{"formula": "orthorhombic RuNbN2", "sg": "Pmc2_1, orthorhombic", "xc": "r²SCAN", "theoretical bandgap [eV]": 0.0}
{"formula": "orthorhombic TiSi3C4", "sg": "Amm2, orthorhombic", "case": "+0.75% uniaxial strain along [010]", "xc": "PET-OMAD-S (machine-learned potential)", "volume per atom [Å3/atom]": 11}
{"formula": "cubic RhScLiSb", "sg": "F-43m, cubic", "xc": "DFT-LDA", "average electron effective mass [m_0]": 0.54}
{"formula": "tetragonal InNb5", "sg": "P4/mmm, tetragonal", "xc": "GGA-PBEsol", "density of states N(E) averaged over approximately EF ± 0.2 eV [states/eV per atom]": 0.773}
{"formula": "tetragonal Zn3BeS4", "sg": "I-42m, tetragonal", "xc": "ωB97X", "theoretical Eg^dir [eV]": 8.694}
{"formula": "trigonal WVSi2C4", "sg": "P3m1, trigonal", "case": "on the lattice of HfWSi2C4", "xc": "AM05", "density of states N(E) averaged over approximately EF ± 0.2 eV [states/eV per atom]": 0.409}
{"formula": "Ca2SeF2", "sg": "I4/mmm", "xc": "r²SCAN", "hole eff. mass (directional harmonic avg.) [m_0]": 0.714}
{"formula": "rhombohedral InFeF6", "sg": "R-3, rhombohedral", "xc": "HSE", "remark": "not the ground state", "magnetic moment per atom [Bohr magnetons per atom]": 0.6}
{"formula": "AgMgCuSe2", "sg": "P2/c", "xc": "DD-r2SCANH", "theoretical bandgap [eV]": 2.5}
{"formula": "trigonal K3ClBr2", "sg": "P-3m1, trigonal", "case": "at 0.5 GPa", "xc": "GGA-PBEsol", "theoretical bandgap [eV]": 4.5}
{"formula": "monoclinic InLuO3", "sg": "P2_1/m, monoclinic", "xc": "r²SCAN", "mean In-site bond distance (CN = 5) [angstrom]": 2.125}
{"formula": "monoclinic PbSn4SeTe4", "sg": "Cm, monoclinic", "xc": "GGA-PBEsol", "enthalpy of formation [eV atom⁻¹]": -0.3}